Calculated properties

monoclinic Sc6NS5 (space group C2/m, no. 12) / DFT (r2SCAN) / 400–700 nm absorption cross section per volume of a sphere in water in the small-particle limit: 36 μm²/μm³ / 700–1350 nm absorption cross section per volume of a sphere in water in the small-particle limit: 9.7 μm²/μm³
tetragonal Cs2EuAt4 (space group I4/mmm, no. 139) / r²SCAN+rVV10 / atomic volume: 57.1 Å^3/atom
monoclinic Sc2Pd2Ge (space group C2/c, no. 15) / DFT (r2SCAN) / number of 4p electrons per germanium atom in filled states: 3.3 / occupied Ge 4p band center relative to the Fermi level: -3.02 eV
cubic Ag2Ru2O7 (space group Fd-3m, no. 227) / DFT (r2SCAN) / interband part of Im ε(ω) at a photon energy of 3 eV: 5.8 / interband part of Im ε(ω) at a photon energy of 5 eV: 3.9